At the r²SCAN level, TiNbCrMnNi [Pm] shows a magnetic moment of 0.0 μB/atom.

At the r²SCAN+rVV10 level, TiAlSe<sub>3</sub> [Pnma] (remark: the magnetic order is undecided) shows a magnetic moment of 0.2 μB/atom.

At the r²SCAN+rVV10 level, MoCuS<sub>2</sub> [P2<sub>1</sub>/m] shows a magnetic moment of 0.0 μB/atom.

According to r²SCAN, CoFeAs<sub>2</sub> [P2<sub>1</sub>/m] has a magnetic moment of 0.0 μB/atom.

According to r²SCAN, CoSr<sub>4</sub>N<sub>3</sub> [P-6m2] (remark: the magnetic order is undecided) has a magnetic moment of 0.0 μB/atom.

At the r²SCAN level, NbAgO<sub>4</sub> [P2<sub>1</sub>/c] shows a magnetic moment of 0.0 μB/atom.

According to r²SCAN+U, V<sub>3</sub>Li<sub>2</sub>O<sub>5</sub> [P-1] has a magnetic moment of 0.0 μB/atom.

At the r²SCAN level, SnGaCa<sub>2</sub>N<sub>3</sub> [Pnma] shows a magnetic moment of 0.0 μB/atom.

At the r²SCAN level, MgInO2 [P3] shows a magnetic moment of 0.0 μB/atom.

At the r²SCAN level, delta-TaN [Fm-3m] shows a magnetic moment of 0.0 μB/atom.

At the r²SCAN+rVV10 level, MnTiSc<sub>3</sub>P<sub>5</sub> [P3m1] (remark: the magnetic order is undecided) shows a magnetic moment of 0.4 μB/atom.

According to r²SCAN+rVV10, Ir<sub>2</sub>Au<sub>2</sub>Te<sub>5</sub> [C2/m] has a magnetic moment of 0.0 μB/atom.

According to r²SCAN+rVV10, Cr<sub>2</sub>YAs<sub>3</sub> [P6<sub>3</sub>/mcm] has a magnetic moment of 1.0 μB/atom.

At the r²SCAN level, La<sub>2</sub>Ge [I4/mmm] shows a magnetic moment of 0.1 μB/atom.

At the r²SCAN level, InMo2N3 [R-3m] shows a magnetic moment of 0.0 μB/atom.

At the r²SCAN+rVV10 level, YCu5S4 [P2/m] shows a magnetic moment of 0.0 μB/atom.

At the r²SCAN level, Sc<sub>3</sub>MgGeN<sub>5</sub> [P2/m] shows a magnetic moment of 0.0 μB/atom.

According to r²SCAN, ZrSi<sub>3</sub> [P4/mmm] has a magnetic moment of 0.0 μB/atom.

At the r²SCAN+rVV10 level, Au<sub>4</sub>NiS<sub>3</sub> [P1] shows a magnetic moment of 0.0 μB/atom.

According to r²SCAN, Co4RhGa8 [P4/mmm] has a magnetic moment of 0.0 μB/atom.

According to r²SCAN+rVV10, WHf<sub>2</sub>O<sub>7</sub> [P1] has a magnetic moment of 0.0 μB/atom.

According to r²SCAN+rVV10, ScAlSe3 [Cmc21] has a magnetic moment of 0.0 μB/atom.

According to r²SCAN+rVV10, Ta<sub>2</sub>Ag<sub>2</sub>Se<sub>5</sub> [P-1] has a magnetic moment of 0.0 μB/atom.

According to HSE06, CdAlSiAs3 [C2221] has a magnetic moment of 0.0 μB/atom.

At the r²SCAN level, HfInAg<sub>3</sub>O<sub>5</sub> [P4mm] (remark: the magnetic order is undecided) shows a magnetic moment of 0.1 μB/atom.

According to r²SCAN, AlCo<sub>2</sub>W<sub>3</sub> [P-1] (remark: the magnetic order is undecided) has a magnetic moment of 0.4 μB/atom.

According to r²SCAN+U, BaPbCr2O5 [Pca21] has a magnetic moment of 0.0 μB/atom.

At the r²SCAN level, Cr<sub>5</sub>B [I4/mmm] shows a magnetic moment of 0.0 μB/atom.

As measured, Ni0.8Mn0.2 (alloy) has a saturation moment per atom of 0.43 μB (96 K, at elevated temperature, not extrapolated to 0 K, magnetization). At the r²SCAN level, Ni<sub>4</sub>Mn [I4/m] shows a magnetic moment of 1.3 μB/atom.

According to r²SCAN+rVV10, WBi<sub>2</sub>O<sub>7</sub> [Fmm2] has a magnetic moment of 0.0 μB/atom.

At the r²SCAN level, Sr<sub>2</sub>LiIO<sub>6</sub> [Fm-3m] shows a magnetic moment of 0.0 μB/atom.

According to r²SCAN+U, W<sub>5</sub>O<sub>12</sub> [Pbcn] has a magnetic moment of 0.0 μB/atom.